{"formula": "clean ruthenium (0001) surface", "case": "reaction RuO4 → RuO3* + O* at a full inhibitor layer of iodoethane (bound by EtI → C2H4* + I* + ½ H2; 2.5 per nm²), less one molecule per cell,, 1.57 nm² supercell, gas pressure 10 Pa", "xc": "transition-state theory on rev-vdW-DF2//r²SCAN+rVV10", "remark": "not checked against measurements; its electronic state is in doubt; with estimated vibrations", "log10 of the net rate per site in s⁻¹ at 150 °C, ignoring competing reactions": 4.3, "log10 of the net rate per site in s⁻¹ at 250 °C, ignoring competing reactions": 4.3, "log10 of the net rate per site in s⁻¹ at 350 °C, ignoring competing reactions": 4.2}
{"formula": "hexafluoroacetylacetone (enol) adsorbed on bare RuO2(110)", "case": "non-dissociative adsorption, θ = 0.85 nm⁻²", "xc": "vdW-DF2", "remark": "the same calculation in r2SCAN+rVV10 missed its lab check; at best metastable, as a reacted form is lower in r2SCAN+rVV10", "energy of adsorption, negative when adsorption is favorable [eV]": -1.50}
{"formula": "SiGe (F-43m) with P on 1.56% of the Ge sites (3.7×10²⁰ cm⁻³)", "case": "ordered alloy, periodic array of neutral dopants, at the undoped r2SCAN lattice, no spin-orbit coupling", "xc": "TASK on r²SCAN geometries", "remark": "the same calculation in HSE06 missed its lab check", "E_F − E_V [eV]": 1.217, "electron Drude effective mass [m₀]": 0.336, "bare plasma frequency ω_p [eV]": 1.23}
{"formula": "bare Cu(111)", "case": "surface Cu atom (bonded to 9 Cu, and to Hf of the adsorbate; 0.3 Å below the adsorbate-free surface's top heavy atom) beside intact adsorbed HfBr4, coverage 1.14 per nm²", "xc": "PBEsol ΔSCF on r²SCAN+rVV10 geometries", "remark": "its lab check passed, but had no case like this", "Cu 2p3/2 XPS peak position on a Fermi-referenced binding-energy scale calibrated with one measured line [eV]": 933.34, "copper 2p3/2 core-electron binding energy shift (ΔCEBE) from the same level in the substrate [eV]": 0.53}